Formula  System  Method  Remark  Result
hydroxylated ($\bar{1}$11) surface of monoclinic HfO$_2$ with 2.3 terminal and 2.3 bridging OH groups per nm²  Ta atom (in C12H29N3Ta; bonded to 3 N, and to 2 O of the surface) of the adsorbed product of the step O-H* + Ta(NtBu)(NEt2)3 → O-Ta(NtBu)(NEt2)2* + HNEt2, coverage = 0.76/nm2  r²SCAN+rVV10  the product may have lower forms  shortest Ta-N bond distance 1.94 Å; max. Ta-N bond distance 2.09 Å; distance from Ta to the nearest surface O atom 1.86 Å; Ta-O bond length to surface (max) 2.16 Å; height z (z = 0 at the top heavy atom of the adsorbate-free surface) 0.8 Å
distorted cubic TaN(100) without adsorbates  surface Ta atom (bonded to 5 N and H, and to C of the adsorbate; 0.7 Å below the adsorbate-free surface's top heavy atom) beside intact adsorbed Pt(MeCp)Me3, coverage = 0.65/nm2  r²SCAN+rVV10  the thin slab distorts; the surface is metastable, as it has a lower form; partly dissociated, with a bond stretched by over 18%  shortest Ta-N bond distance 2.16 Å; max. Ta-N bond distance 2.28 Å; Ta–H bond length 2.26 Å; Ta–C bond length to the adsorbate 2.77 Å